DFT results

compound & case & functional & remark & result \\
\hline
tmm adsorbed on Al-terminated θ-CuAl2(001) & tmm: trimethylenemethane & optB88-vdW//rev-vdW-DF2 & the same calculation in rev-vdW-DF2 missed its lab check & reaction energy of formation from gaseous CH4 and gaseous H2 2.34 eV \\
extra O atom at an interstitial site near the amorphous HfO2/amorphous InGaZn4O7 interface & 3.3 Å into the amorphous InGaZn4O7 from interface 1, bonded to 1 O + 2 Zn at charge 0, bonded to 1 Hf + 3 Zn at charge -2, Fermi level at the VBM of amorphous InGaZn4O7, against O2 molecules & r²SCAN & one site in one model; includes a wider rearrangement of the stack; the defect moves or rebonds away from this site; not converged with the cell's size; its depth differs with its charge; not checked against measurements & formation energy, charge state -2 1.99 eV \\
cyclo[SiSiSi] adsorbed on Mo(321) & - & RPBE//rev-vdW-DF2 & the same calculation in rev-vdW-DF2 missed its lab check; an adsorbate's atoms are at most weakly bonded to each other & reaction energy of formation from gaseous SiH4 and gaseous H2 -2.86 eV \\
N on O's site in amorphous InGaZnO4 & at an O site originally bonded to Ga at 1.89 Å, Ga at 1.89 Å, In at 2.20 Å, Fermi level at the conduction band minimum, against ½N2 and ½O2 & HSE06 (relaxed in HSE06) & a learned potential made the glass; not checked against measurements, and a related check on crystals missed; one site in one model & formation energy of the defect in the +1 charge state 5.17 eV; formation energy of the defect in the 0 charge state 4.45 eV; formation energy of the defect in the -1 charge state 3.81 eV \\